Q: What does hybrid DFT (HSE06) give for B₄DyMo (space group Pbam)?
A: The Seebeck coefficient at zero doping and 300 K with 1/τ(E) ∝ DOS(E) is -32 uV/K, the Seebeck coefficient at zero doping and 600 K with 1/τ(E) ∝ DOS(E) is 47 uV/K and the Seebeck coefficient at zero doping and 900 K with 1/τ(E) ∝ DOS(E) is 66 uV/K.

Q: What does DFT (r2SCAN) give for Ni2Zn3Ge (space group Fd-3m)?
A: The one-dimensional r.m.s. amplitude of vibration of nickel atoms at 298 K is 0.079 angstrom, the one-dimensional r.m.s. amplitude of vibration of zinc atoms at 298 K is 0.108 angstrom and the one-dimensional r.m.s. amplitude of vibration of germanium atoms at 298 K is 0.081 angstrom.

Task: estimate the PBEsol with spin–orbit coupling result for SbSnV₆ (space group Pm3̄).
Answer: superconducting gap Δ 0.49 meV, relative spread of the superconducting gap 69 %, London penetration depth λL 89 nm, coherence length 62 nm, phonon-enhanced Sommerfeld coefficient 25 mJ/(K² mol of formula units) and total DOS at the Fermi level (both spins) 0.82 per eV per atom

Q: What does HSE06 with spin–orbit coupling give for anti-K2NiF4-type Ba₄Bi₂O?
A: The intrinsic Seebeck coefficient along the a axis at 300 K is 112 uV/K, the intrinsic Seebeck coefficient along the a axis at 600 K is 62 uV/K, the intrinsic Seebeck coefficient along the a axis at 900 K is 31 uV/K, the intrinsic c-axis thermopower at 300 K is -679 uV/K, the intrinsic c-axis thermopower at 600 K is -449 uV/K and the intrinsic c-axis thermopower at 900 K is -294 uV/K.

Task: estimate the DFT (r2SCAN) result for MgAlSi (space group Pnma).
Answer: Fermi velocity vF (rms) 0.93 ×10⁶ m/s, ω_log 22 meV, ħω̄_2 27 meV, λ⟨(ħω)²⟩ 280 meV², phonon energy at which the cumulative electron-phonon coupling λ(ω) reaches half its total 24 meV and maximum phonon energy 45 meV

Task: estimate the DFT (r2SCAN) result for CHf₂Sn MAX phase.
Answer: a-axis plasma energy 5.9 eV and c-axis plasma frequency 3.9 eV

Task: estimate the DFT (r2SCAN) result for BaLa₂O₅Pt (space group P4/mbm) (600 K).
Answer: 50% thermal conductivity accumulation frequency 61 cm-1 and 90% thermal conductivity accumulation frequency 365 cm-1

Q: What does DFT (r2SCAN) give for O₆Ta₂Zn (space group P4₂/mnm)?
A: The hole polaron binding energy (Fröhlich model) is 255 meV and the large-polaron binding energy for electrons is 293 meV.